Calculated properties

r²SCAN gives BaScB2O6 (space group R-3) (-1% uniaxial strain along [1-100]) a D(E) averaged from about 0.2 eV below to about 0.2 eV above EF of 0.490 states/eV per atom, a strain energy per atom of 0.639 meV atom⁻¹ and an axial stress under uniaxial loading (tensile positive) of -1.320 GPa.